DFT results

r²SCAN+rVV10 gives the (11-20) surface of NiBiTe (P3m1) (12.0 Å film) a density of states within about 0.2 eV of the Fermi level of 0.382 states/eV per atom. GGA-PBEsol gives orthorhombic HfIrRhNi (Pmmm, orthorhombic) a density of states within about 0.4 eV of the Fermi level of 0.857 states/eV per atom. WC gives hexagonal Mn (P6₃/mmc, hexagonal) a density of states within about 0.2 eV of the Fermi level of 1.358 states/eV per atom. GGA-PBEsol predicts that monoclinic CsKNaI₃ (C2/m, monoclinic) has a volume of 43.2 Å³ per atom.